Task: estimate the r2SCAN meta-GGA result for a sheet of Zr2VTe6.
Answer: density of states N(E) averaged over approximately E_F ± 0.4 eV 0.409 states/eV per atom, spin polarization P close to the Fermi level 51.64 % and max. atomic spin moment m_s 1.895 μ_B

Task: estimate the r2SCAN meta-GGA result for Zr4Pt2NiPd in #6.
Answer: transverse wave speed c_T in a polycrystalline solid 2.007 km/s and elastic-constant Debye temperature T_D 255.0 K

Task: estimate the DFT (PBEsol) result for the point defect Ag_Pt in Mn3PtNi4 in #65 (1-in-4 replacement).
Answer: density of states N(E) averaged over approximately E_F ± 0.4 eV 0.976 states/eV per atom, spin polarization P close to the Fermi level 29.42 %, net spin magnetic moment per cell 49.86 μ_B and max. atomic spin moment m_s 3.442 μ_B

Q: What does HISS give for NaBTiO4 in I-4?
A: The average electron effective mass is 3.13 mₑ.

Q: What does HSEsol give for the (11-20) surface of YZrB4 in P6/mmm (4.8 Å film)?
A: The density of states N(E) averaged over approximately E_F ± 0.2 eV is 0.206 states/eV per atom.

Q: What does r2SCAN meta-GGA give for a two-dimensional structure of CuCN2 in #63 (thickness 1 layer)?
A: The theoretical E_gap is 0.0 eV.

Task: estimate the MS-B86bl result for ZrCuGa(1 1 0) in #216 (12.5 Å thick layer) (remark: doubtful: it includes the strain energy of another functional's geometry).
Answer: specific surface energy 2.0 J m-2

Q: What does DFT (PBEsol) give for the point defect Co_Cu in ScCuHfSe4 in #74 (1-in-4 replacement) (remark: doubtful: the moment doesn't fit the electron count, so bands are partly filled on this k-mesh)?
A: The net spin magnetic moment per cell is 2.229 μ_B and the max. atomic spin moment m_s is 1.847 μ_B.

Q: What does r2SCAN meta-GGA give for half-Heusler HoAuPb?
A: The formation energy is -0.8 eV atom⁻¹.

Q: What does PET-OMat-S (machine-learned potential) give for Ti5Ga2N3 in #166?
A: The K_0 is 159 GPa.

Task: estimate the r2SCAN meta-GGA result for FeAuSb4 in #14.
Answer: density of states N(E) averaged over approximately E_F ± 0.4 eV 0.503 states/eV per atom, Hill-averaged shear modulus G_H 40.05 GPa, isotropic Young's modulus in the Voigt–Reuss–Hill (VRH) scheme 103.8 GPa, Voigt-Reuss-Hill Poisson ratio ν_VRH 0.296, polycrystalline P-wave velocity 3.913 km/s and transverse wave speed c_T in a polycrystalline solid 2.104 km/s

Task: estimate the r2SCAN meta-GGA result for the point defect P_N (site 1 of 3) in a sheet of CuB2C8N8 (1-in-8 replacement) (remark: doubtful).
Answer: E_vac − E_CBM 5.4 eV